Simulation summary

Calculations on the aluminum–lithium complex (Al(Zn)–Li(Zn)) in InGaZnO4 in No. 10 (Ga and Zn ordered in rows, charge +1, spin 1/2, about C1 symmetry, nucleus: Ga with 5 O at 1.87 to 2.12 Å, 1.92 Å from the atom with the most spin) with HSE06 yield a site spin magnetisation (Voronoi-cell integration) of -0.011 electrons, a s-projected spin magnetization within the atom's PAW sphere of -0.005 electrons and an integrated p spin density inside the atomic PAW sphere of -0.010 electrons.

Calculations on the nitrogen–copper complex (N(O)–Cu(i)) in sapphire (Al2O3) (charge -1, spin 1/2, about C1 symmetry, nucleus: Cu with 1 N at 1.93 Å, 3 O at 2.01 to 2.29 Å and 2 Al at 2.12 to 2.25 Å, part of the defect, 2.12 Å from the atom with the most spin) with HSE06 (remark: this charge is never the stable one) yield a site spin magnetisation (Voronoi-cell integration) of 0.239 electrons, a s-projected spin magnetization within the atom's PAW sphere of 0.096 electrons, an integrated p spin density inside the atomic PAW sphere of 0.040 electrons and a d-projected spin magnetization within the atom's PAW sphere of 0.008 electrons.

With PBEsol on HSE06 geometries, we obtain for Ni on Zr's site in monoclinic ZrO2 in P21/c (charge +1, spin 1/2, about C1 symmetry, nucleus: Zr with 7 O at 2.04 to 2.42 Å, 2.42 Å from the atom with the most spin) (remark: a lower, rearranged state exists) a site spin magnetisation (Voronoi-cell integration) of -0.009 electrons.

With PBEsol on HSE06 geometries, we obtain for the scandium–silicon complex (Sc(Hf)–Si(Hf)) in HfO2 in No. 29 (charge 0, spin 1/2, about C1 symmetry, nucleus: Si with 6 O at 1.77 to 1.87 Å, part of the defect, 1.77 Å from the atom with the most spin) (remark: a lower, rearranged state exists; the electron may be partly the host's own) a site spin magnetisation (Voronoi-cell integration) of -0.010 electrons.

Calculations on Au on Si's site next to Sb on Si's site in diamond cubic Si in Fd-3m (charge -1, spin 1/2, about Cs symmetry, nucleus: Si with 3 Si at 2.32 to 2.33 Å and 1 Au at 2.35 Å, 2.35 Å from the atom with the most spin) with PBEsol on HSE06 geometries yield a site spin magnetisation (Voronoi-cell integration) of 0.019 electrons.

With PBEsol on HSE06 geometries, we obtain for silver at the silicon position (Ag(Si)) in β-SiC (3C polytype, charge 0, spin 3/2, about Td symmetry, nucleus: Ag with 4 C at 2.14 Å, part of the defect and with the most spin) a site spin magnetisation (Voronoi-cell integration) of 0.444 electrons.

With DD-PBE0 on HSE06 geometries, we obtain for the gallium–gallium complex (Ga(Si)–Ga(Si)) in zincblende Si0.5Ge0.5 (an ordered alloy, charge -1, spin 1/2, about C2v symmetry, nucleus: Si with 4 Ge at 2.40 Å, 9.92 Å from the atom with the most spin, mean of 2 alike) (remark: the cell is far too small for this state) a site spin magnetisation (Voronoi-cell integration) of 0.011 electrons.

With PBEsol on HSE06 geometries, we obtain for vanadium at the silicon position in beta-Si3N4 in No. 176 (charge -2, spin 3/2, about Cs symmetry, nucleus: Si with 4 N at 1.63 to 1.76 Å, 2.95 Å from the atom with the most spin, mean of 2 alike) a site spin magnetisation (Voronoi-cell integration) of 0.050 electrons.

Calculations on the magnesium–copper complex (Mg(Si)–Cu(i)) in quartz (SiO2) in No. 154 (charge +2, spin 3/2, about C1 symmetry, nucleus: Mg with 4 O at 1.91 to 1.95 Å, part of the defect, 1.95 Å from the atom with the most spin) with DD-PBE0 on HSE06 geometries yield a site spin magnetisation (Voronoi-cell integration) of -0.001 electrons.

With r²SCAN on HSE06 geometries, we obtain for Pt on Ti's site in tetragonal SrTiO3 in I4/mcm (charge +1, spin 1/2, about C1 symmetry, nucleus: Pt with 6 O at 1.93 to 1.99 Å, part of the defect and with the most spin) (remark: some of the distortion may be the host's own) a site spin magnetisation (Voronoi-cell integration) of 0.400 electrons.

With DD-PBE0 on HSE06 geometries, we obtain for cobalt at the titanium position (Co(Ti)) in anatase (TiO2) (charge -1, spin 2, about Cs symmetry, nucleus: Ti with 6 O at 1.87 to 2.00 Å, 3.78 Å from the atom with the most spin) a site spin magnetisation (Voronoi-cell integration) of 0.019 electrons.

Calculations on cobalt at the lanthanum position (Co(La)) in A-type La2O3 (charge 0, spin 2, about Cs symmetry, nucleus: La with 7 O at 2.36 to 2.73 Å, 3.96 Å from the atom with the most spin, mean of 2 alike) with HSE06 yield a site spin magnetisation (Voronoi-cell integration) of 0.005 electrons, an integrated p spin density inside the atomic PAW sphere of 0.001 electrons, a d-projected spin magnetization within the atom's PAW sphere of 0.002 electrons and an atomic f spin population ρf (PAW sphere) of 0.001 electrons.